First-principles data

A free-standing (111) nanofilm (thickness 1.91 nm) of TaN in Fm-3m, No. 225 (15-layer slab, Ta-terminated on both sides) was studied in PBEsol on rescaled r2SCAN geometries, where its density of states at the Fermi level equals 0.422 states/(eV atom).
Within r2SCAN+rVV10//rev-vdW-DF2, the reaction RhCl(PF3)2* → Rh(PF3)2* + Cl* on Rh(211) precovered with 4.5 Si per nm² (1.78 nm² cell) (remark: the same calculation in rev-vdW-DF2 missed its lab check on clean surfaces' barriers; a bond is so stretched that an adsorbate may be little more than its pieces; it may split as it lands; the barrier may be far too high, as the path may not begin at the reactant's lowest pose; the barrier may be far too high, as the top wasn't joined to the reactant; no saddle, as the path falls straight to the products; the slab's lower magnetic state isn't used) is found to have an energy of the proposed path's top above the adsorbed reactant of 0.27 eV.
Within HSE06-D3(BJ)//r2SCAN+rVV10, the etch step (*NH)Si(CH3)3 + HF(g) → *NH2 + SiF(CH3)3(g) (HF breaking the last Si-N back bond) on α-cristobalite SiO2(101) surface with 4.9 single silanols/nm² (in-plane cell area of 1.63 nm²) is found to have a computed gap of the thin slab with its surface states (before the step) of 6.24 eV, a highest occupied level of the slab (before the step, relative to vacuum) of -7.46 eV, a lowest unoccupied level of the slab (before the step, relative to vacuum) of -1.22 eV, a computed gap of the thin slab with its surface states (after the step, with any gaseous product gone) of 6.97 eV, a highest occupied level of the slab (after the step, with any gaseous product gone, relative to vacuum) of -8.26 eV and a lowest unoccupied level of the slab (after the step, with any gaseous product gone, relative to vacuum) of -1.29 eV.
Within HSE06, a Ga-site vacancy close to the Al2SiO5/GaN(0001) interface (d = 4.1 Å from interface 2 into GaN, (000-1) N-face of GaN abutting Al2SiO5, NN: 4 N) (remark: one site in one model; this method missed its lab check) is found to have an isotropic N-14 hyperfine coupling of the atom with the most spin (charge state 0) of 11.8 MHz.
The band of the bend of OH bonded to two Al (mixed with the antisymmetric Mo-F stretch of F bonded to Mo; the 7th highest in wavenumber of 7 such; one mode per cell) at the reacting site before the step O-H* + (O)2MoF4* → (O)3MoF3* + HF (earlier: MoF6 binds at O-H and loses F as HF, then the grafted group loses F as HF to another O-H) on hydroxylated (0001) surface of α-Al2O3 at a bridging OH coverage of 15.3 nm⁻² (simulation cell of 1.4 nm²) was studied in PBEsol (remark: not checked against measurements; less sure, as it couples to atoms that were held; rough, from few k-points), where its infrared intensity (per cell, summed over both in-plane directions) equals 240 km/mol.
Within PBEsol on HSE06 geometries, a complex of C on the O site and Zr on the Hf site in monoclinic HfO2 in P2_1/c, No. 14 (charge -1, spin 1/2, on the O site with 4 Hf at a mean 2.20 Å, about C1 symmetry, nucleus: O with 4 Hf at 2.13 to 2.28 Å, 2.66 Å from the atom with the most spin) (remark: this charge is never the stable one) is found to have an isotropic ¹⁷O hyperfine coupling a of -6.33 MHz, an axial ¹⁷O hyperfine coupling b (A∥ = a + 2b) of -5.11 MHz, a quadrupole coupling eQVzz/h of ¹⁷O of -0.82 MHz and a net spin on the atom (in its Voronoi cell) of 0.031 electrons.
The band of the bend of SiH bonded to three Si (2 modes per cell) at the reacting site before the step O-H* + HfCl4 → O-HfCl3* + HCl on Si(100)-(2×1), with one OH and one H on each dimer, and every OH on the same side of the row (1.2 nm² cell) was studied in PBEsol (remark: not checked against measurements), where its infrared intensity (per cell, field normal to the surface) equals 0.6 km/mol.
Within r2SCAN with HSE06 band edges, Er on the Al site in rhombohedral LaAlO3 (Δμ_Er = 0 eV, Δμ_Al = 0 eV, relative to the elemental phases) (remark: the guest's 4f shell is frozen; not checked against measurements) is found to have a formation energy with Fermi level at valence band top (charge 0) of 1.77 eV and a formation energy with Fermi level in mid gap of 1.77 eV.
Within LAK + Landauer transport, the hcp Ru (20-21)[1-210] symmetrical tilt grain boundary containing Ni (dopant on Ru site, 1.39 dopant atoms/nm²) (remark: the same calculation in r2SCAN missed its lab check on pure metals' clean boundaries; may not be converged) is found to have a specific resistance added to the clean boundary's of 0.031 fΩ m², a specific resistance of 0.497 fΩ m², a mean electron reflection probability of 42.8 % and a Landauer conductance per area of 0.8613 ×10¹⁵ S/m².
Within optB88-vdW//rev-vdW-DF2, H2 dissociation (H2* → 2 H*) on Mo(321) with 1.8 preadsorbed C6H6 per nm² (A = 1.67 nm²) (remark: the same calculation in rev-vdW-DF2 missed its lab check on clean surfaces' barriers) is found to have a reverse activation barrier from the separately adsorbed products of 1.25 eV and an energy of the transition state relative to the gas-phase reactant of -0.24 eV.
Mo on Ga's site in zinc-blende GaAs in F-43m (net spin 1 μB at charge 0 and 0 μB at charge -1) was studied in r2SCAN (remark: the spin is unsure; one charge would lose its carrier to a band; such values missed their lab check), where its relaxation energy (charge 0, from the geometry of charge -1) equals 0.06 eV, its Huang Rhys factor (charge 0, from the geometry of charge -1) equals 2.9, its effective phonon energy (charge 0, along the 0/-1 configuration coordinate) equals 20 meV, its relaxation energy (charge -1, from the geometry of charge 0) equals 0.06 eV, its Huang Rhys factor (charge -1, from the geometry of charge 0) equals 2.9 and its effective phonon energy (charge -1, along the 0/-1 configuration coordinate) equals 20 meV.
The (320) surface of Ir in Fm-3m (unreconstructed, vicinal to (110)) was studied in RPBE on rescaled PBEsol geometries (remark: not checked against measurements), where its surface energy equals 2.72 J/m².
An ordered monolayer of the thiol C8H18S (R-SH → RS* + H*, R = octyl, H* on a surface anion) on bare monoclinic ZrO2(001) substrate (packing density 3.73 molecules/nm², 1 per supercell) was studied in rev-vdW-DF2 (remark: not checked against measurements; the surface may rebuild to a lower form), where its reaction energy per molecule (from the uncoated surface and the gas, negative if favourable) equals -2.03 eV and its reaction energy per area (from the uncoated surface and the gas, negative if favourable) equals -7.5 eV/nm².
The reaction H2O(g) → O(surface) + H2(g) on initially clean Au(111) after adsorption of 6.9 O atoms per nm² (cell area 0.87 nm²) was studied in rev-vdW-DF2//r2SCAN+rVV10 (remark: r2SCAN+rVV10 missed its lab check; a rebuilt layer, which a real surface needn't reach), where its mean reaction energy (from zero up to this coverage) equals 2.26 eV.
Within RPBE, O on S's site next to P on S's site in 2H-MoS2 in P63/mmc (2H polytype, at the measured lattice, charge -1, C3v symmetry, local vibrational mode: the 2nd highest of 3, 2-fold degenerate) (remark: may lie within the host's longitudinal optical band) is found to have a harmonic wavenumber of 470 cm-1.
Within r2SCAN+rVV10, HNMe2 adsorbed on bare tetragonal SrTiO3(001), SrO-ended (associative (non-dissociative) adsorption at 0.83 nm⁻²) (remark: the real surface's reconstruction is left out) is found to have a shortest bond from adsorbate N to surface Sr of 2.72 Å, a shortest hydrogen bond (N-H···O, from the adsorbate's H to the acceptor) of 1.78 Å and a largest change in N-H bond length on adsorption of 0.032 Å.